crystal  space group  system  method  remark  bulk modulus [GPa]
K2TlInSb2  Cm  on the lattice of K2AlInSb2  HSE06  -  27
Hf<sub>2</sub>MnCdC  No. 123  -  SevenNet-l3i5 (machine-learned potential)  -  126
nickel(III) sulfide  No. 148  -  PBEsol  -  91
CClN  No. 160  -  LDA  -  15
PbTa<sub>5</sub>Ge<sub>6</sub>  No. 65  -  PET-OMat-S (machine-learned potential)  -  120
Sc<sub>3</sub>CrN<sub>4</sub>  No. 13  -  PET-OMat-S (machine-learned potential)  not the ground state  211
V2Pd2GeSi  Pmc21  on the lattice of Ta2Pd2GeSi  PBEsol  -  128
CsCdBiBr<sub>6</sub>  No. 149  -  r²SCAN  -  12
TaNbAu<sub>8</sub>  No. 83  -  MACE-MPA-0 (machine-learned potential)  -  165
V<sub>6</sub>SnPb  No. 200  -  SevenNet-0 (machine-learned potential)  -  145
TiMo<sub>3</sub>W<sub>2</sub>PtIr  No. 6  -  PET-OMat-S (machine-learned potential)  -  250
CuNb<sub>2</sub>Sb<sub>3</sub>  No. 115  -  PET-OMAD-S (machine-learned potential)  -  126
In<sub>2</sub>O<sub>6</sub>BrCl  No. 160  -  r²SCAN  -  20
Ta<sub>2</sub>W<sub>2</sub>Co  No. 139  -  r²SCAN  not the ground state  249
Sc2PtCu2  I4/mmm  -  PBEsol  -  130
V<sub>2</sub>MoTiN<sub>4</sub>  No. 187  -  HSE06  -  352
Ta<sub>3</sub>CoBi  No. 11  -  PET-OMat-S (machine-learned potential)  -  135
Mg<sub>5</sub>In  No. 38  -  r²SCAN  -  42
Ta<sub>3</sub>Ir<sub>4</sub>Ag  No. 123  -  MACE-MPA-0 (machine-learned potential)  -  207
Cd<sub>7</sub>Al  No. 225  -  PBEsol  -  62
Al4PAs3  Amm2  on the lattice of Ga4PAs3  GFN1-xTB (tight binding)  -  41
LaAgZn<sub>2</sub>  No. 225  -  HSE06  -  62
Mg<sub>4</sub>CoPd<sub>2</sub>Ag  No. 166  -  PET-OMat-S (machine-learned potential)  not the ground state  79
In<sub>4</sub>AlP<sub>3</sub>SbAs  No. 9  P1 order with 100% unlike pairs  PET-MAD-S 1.6 (machine-learned potential)  -  60
AgCd<sub>2</sub>InS<sub>4</sub>  No. 121  -  r²SCAN  -  60
La<sub>2</sub>GaAl<sub>2</sub>Ge  No. 187  -  PET-MAD-S 1.6 (machine-learned potential)  -  64
Mg<sub>2</sub>PdO<sub>4</sub>  No. 65  -  MACE-MPA-0 (machine-learned potential)  -  103
Co<sub>5</sub>Al<sub>3</sub>  No. 156  -  PET-OMat-S (machine-learned potential)  -  143
V<sub>5</sub>AuC<sub>2</sub>  No. 71  -  PET-MAD-S 1.6 (machine-learned potential)  -  218
Sr2Cu2BiSb  P-4m2  on the lattice of Ca2Cu2BiSb  SevenNet-0 (machine-learned potential)  -  68
Co<sub>2</sub>PtMn  No. 47  -  PET-OMat-S (machine-learned potential)  not the ground state  134
ZrPdSi  No. 62  -  PBEsol  -  177